Simulation summary

DFT (r2SCAN) gives Pa2OF8 (C2/m) a mean Bader charge (Pa) of 3.27 e, a mean Bader charge (O) of -1.07 e and a mean Bader charge (F) of -0.68 e.
DFT (r2SCAN) predicts that Ag2 Au1 Ba1 Mg4 (R-3m, #166) has a mean Bader charge (Ba) of 1.13 e, a mean Bader charge (Mg) of 1.29 e, a mean Bader charge (Ag) of -1.84 e and a mean Bader charge (Au) of -2.63 e.
DFT (r2SCAN) predicts that V2Mo3Al (C2/m) has a mean Bader charge (V) of 0.47 e, a mean Bader charge (Mo) of -0.48 e and a mean Bader charge (Al) of 0.48 e.
r²SCAN+rVV10 gives Cs2 La6 N2 Te7 (C2/m, #12) a mean Bader charge (Cs) of 0.80 e, a mean Bader charge (La) of 1.77 e, a mean Bader charge (N) of -1.68 e and a mean Bader charge (Te) of -1.27 e.
DFT (r2SCAN) predicts that Ca3Rh4Ge13 (Pm-3n) has a mean Bader charge (Ca) of 1.39 e, a mean Bader charge (Rh) of -0.86 e and a mean Bader charge (Ge) of -0.06 e.
DFT (r2SCAN) gives Ba1 Co1 Pu1 S3 (Cmcm, #63) a mean Bader charge (Ba) of 1.48 e, a mean Bader charge (Co) of 0.56 e, a mean Bader charge (Pu) of 1.72 e and a mean Bader charge (S) of -1.25 e.
DFT (r2SCAN) gives In3 Sc4 Zn1 (P4/mmm, #123) a mean Bader charge (Sc) of 1.31 e, a mean Bader charge (Zn) of -1.40 e and a mean Bader charge (In) of -1.29 e.
r²SCAN+rVV10 gives C13H11BrO5 (P-1, #2) a mean Bader charge (C) of 0.39 e, a mean Bader charge (H) of 0.09 e, a mean Bader charge (O) of -1.18 e and a mean Bader charge (Br) of -0.07 e.
DFT (r2SCAN) gives CrCuGa2 (P4/mmm) a mean Bader charge (Cr) of 0.63 e, a mean Bader charge (Cu) of -0.31 e and a mean Bader charge (Ga) of -0.16 e.
DFT (r2SCAN) gives calcium metaphosphate (CaP2O6) (C2/c, #15) a mean Bader charge (Ca) of 1.68 e, a mean Bader charge (P) of 3.88 e and a mean Bader charge (O) of -1.57 e.
DFT (r2SCAN) predicts that Cu1 Pu3 S6 (Cmc21, #36) has a mean Bader charge (Cu) of 0.58 e, a mean Bader charge (Pu) of 1.93 e and a mean Bader charge (S) of -1.06 e.
DFT (r2SCAN) gives Cu1 Pd1 Pt2 (R-3m, #166) a mean Bader charge (Pd) of 0.09 e, a mean Bader charge (Pt) of -0.23 e and a mean Bader charge (Cu) of 0.37 e.
DFT (r2SCAN) gives Ag4 Ga1 Mg3 (R-3m, #166) a mean Bader charge (Mg) of 1.57 e, a mean Bader charge (Ag) of -1.16 e and a mean Bader charge (Ga) of -0.05 e.
DFT (r2SCAN) predicts that Mg2 Na3 O6 Rh1 (C2/m, #12) has a mean Bader charge (Na) of 0.86 e, a mean Bader charge (Mg) of 1.74 e, a mean Bader charge (Rh) of 1.76 e and a mean Bader charge (O) of -1.31 e.
DFT (r2SCAN) gives Ag2 Pd6 Sn1 (C2/m, #12) a mean Bader charge (Pd) of -0.18 e, a mean Bader charge (Ag) of 0.11 e and a mean Bader charge (Sn) of 0.88 e.
r²SCAN+rVV10 gives Cr3 Rb1 Te5 (C2/m, #12) a mean Bader charge (Rb) of 0.79 e, a mean Bader charge (Cr) of 1.01 e and a mean Bader charge (Te) of -0.77 e.
DFT (r2SCAN) gives B6 Ni21 Sb2 (Fm-3m, #225) a mean Bader charge (Ni) of 0.04 e, a mean Bader charge (B) of -0.31 e and a mean Bader charge (Sb) of 0.45 e.
DFT (r2SCAN) gives C1 S2 Te3 Y6 (C2/m, #12) a mean Bader charge (Y) of 1.70 e, a mean Bader charge (C) of -2.52 e, a mean Bader charge (Te) of -1.41 e and a mean Bader charge (S) of -1.72 e.
DFT (r2SCAN) gives Nb1 Zn5 Zr4 (P4/mmm, #123) a mean Bader charge (Zr) of 1.13 e, a mean Bader charge (Nb) of 0.52 e and a mean Bader charge (Zn) of -1.01 e.
r²SCAN+rVV10 gives As1 Sb1 Te3 (C2/m, #12) a mean Bader charge (Sb) of 0.62 e, a mean Bader charge (As) of 0.12 e and a mean Bader charge (Te) of -0.25 e.
DFT (r2SCAN) gives Cu1 O1 Tl1 (I-4m2, #119) a mean Bader charge (Tl) of 0.61 e, a mean Bader charge (Cu) of 0.54 e and a mean Bader charge (O) of -1.15 e.
r²SCAN+rVV10 gives N2 Te3 Y4 (Pnna, #52) a mean Bader charge (Y) of 1.94 e, a mean Bader charge (N) of -1.86 e and a mean Bader charge (Te) of -1.35 e.
r²SCAN+U predicts that Nd2 Ni1 O4 (P42/ncm, #138) has a mean Bader charge (Nd) of 2.15 e, a mean Bader charge (Ni) of 1.26 e and a mean Bader charge (O) of -1.39 e.
DFT (r2SCAN) predicts that Co1 Fe7 (P2/m, #10) has a mean Bader charge (Fe) of 0.03 e and a mean Bader charge (Co) of -0.20 e.
DFT (r2SCAN) predicts that ordered Fe3Ga0.5Al0.5 (Cmmm, #65) has a mean Bader charge (Fe) of -0.22 e, a mean Bader charge (Ga) of -0.09 e and a mean Bader charge (Al) of 1.39 e.
DFT (r2SCAN) predicts that Br1 O4 W1 Y1 (P-1, #2) has a mean Bader charge (Y) of 2.30 e, a mean Bader charge (W) of 3.01 e, a mean Bader charge (O) of -1.15 e and a mean Bader charge (Br) of -0.72 e.
DFT (r2SCAN) predicts that Ba6 Pd2 Pt1 Rh1 (R3, #146) has a mean Bader charge (Ba) of 1.07 e, a mean Bader charge (Rh) of -1.74 e, a mean Bader charge (Pd) of -1.50 e and a mean Bader charge (Pt) of -1.67 e.
DFT (r2SCAN) gives LaYCuSi3 (Fmmm) a mean Bader charge (La) of 1.43 e, a mean Bader charge (Y) of 1.66 e, a mean Bader charge (Cu) of -0.66 e and a mean Bader charge (Si) of -0.81 e.
DFT (r2SCAN) predicts that Mn2 Tb1 (Cmcm, #63) has a mean Bader charge (Tb) of 1.18 e and a mean Bader charge (Mn) of -0.59 e.
r²SCAN+rVV10 predicts that α-gallium germanium telluride has a mean Bader charge (Ga) of 0.56 e, a mean Bader charge (Ge) of -0.07 e and a mean Bader charge (Te) of -0.50 e.
DFT (r2SCAN) predicts that Sr3Ga4Sn2 (C2/m) has a mean Bader charge (Sr) of 1.38 e, a mean Bader charge (Ga) of -0.56 e and a mean Bader charge (Sn) of -0.94 e.
DFT (r2SCAN) gives CaLaMgZn (F-43m) a mean Bader charge (Ca) of 1.27 e, a mean Bader charge (La) of 0.85 e, a mean Bader charge (Mg) of -0.59 e and a mean Bader charge (Zn) of -1.53 e.